Computed values

When V9W2 [C2/m] is calculated with r2SCAN meta-GGA, the volume per atom is 13.8 Å3/atom.
We ran r2SCAN meta-GGA on a neutral Sc-on-Zr antisite in Sc2Zr2Ag [I4/mmm] (25-atom cell, from the pure elements) and found that its E_f is 0.06 eV.
We ran DFT-LDA on ScGa3Al3N7 [R3m] and found that its calculated width of the largest electronic gap close to EF is 1.249 eV and its calculated highest occupied to lowest unoccupied eigenvalue gap is 1.249 eV.
When tetragonal Co5AlPt2Ir4 [I4/mmm] is calculated with r2SCAN meta-GGA (remark: doubtful), the isotropic aggregate VS is 2.614 km/s and the Debye temperature from elastic constants is 367.8 K.